Calculated properties

HSE06 run on Cs2MgCl4 (space group I4/mmm), (100) surface, 10.1 Å film finished: mean NN distance = 2.765 angstrom, slab thickness between the outermost nuclei = 8.259 angstrom, shortest interatomic distance = 2.415 angstrom
PBEsol run on YPdTl (space group No. 157), thallium-site indium (In_Tl), 1 of 9 replaced finished: near-Fermi-level density of states (DOS, window half-width ≈ 0.4 eV) = 0.612 states/eV per atom
OFR2 run on ZrWMo2S8 (space group No. 156), neutral vacancy on the molybdenum sublattice (V_Mo) (site 1 of 2), 36-atom supercell, elemental reference states (remark: doubtful: it includes the strain energy of another functional's geometry) finished: formation energy = 5.85 eV
r²SCAN run on TaNbCoSi2 (space group Imm2) finished: bulk modulus K = 231 GPa
PET-OMat-S (machine-learned potential) run on Li8Te3S (space group No. 221) finished: bulk modulus K = 30 GPa
HSE06 run on BaPd4SnP2 (space group No. 123), neutral phosphorus-on-palladium antisite defect (P_Pd), calculated in a cell of 32 atoms finished: near-Fermi-level density of states (DOS, window half-width ≈ 0.4 eV) = 0.395 states/eV per atom
PBEsol run on RbAuF6 (space group No. 148), neutral vacancy on the fluorine sublattice (V_F), calculated in a cell of 24 atoms finished: total spin magnetic moment of the cell = 1 μ_B, largest single-site spin moment (m_max) = 0.380 μ_B
r²SCAN run on Ta3Ir5 (space group No. 65), neutral vacancy on the iridium sublattice (V_Ir) (site 2 of 3), calculated in a cell of 32 atoms finished: average outward displacement of the defect's nearest neighbors = -0.026 angstrom, largest displacement magnitude among host-lattice atoms = 0.099 angstrom
rVV10 run on SnPt2S2Se4 (space group No. 156), neutral vacancy on the selenium sublattice (V_Se) (site 2 of 4), calculated in a cell of 36 atoms finished: near-Fermi-level density of states (DOS, window half-width ≈ 0.4 eV) = 0.266 states/eV per atom
PBEsol run on Cs2BaI4 (space group C2/m), (010) surface, 10.1 Å film finished: E_surf = 0.19 J/m^2
r²SCAN run on Ge3Si2C (space group No. 156) finished: lattice constant a = 3.687 angstrom, unit cell dimension c = 9.180 angstrom
r²SCAN run on Ta2Ni3 (space group No. 129), tantalum-site niobium (Nb_Ta) (10-fold site), 1 of 16 replaced finished: lattice constant a = 3.144 angstrom, unit cell dimension c = 13.61 angstrom, average distance from the impurity site to the 10 nearest atoms = 2.588 angstrom, ΔV_atom/V_atom = 0.050 %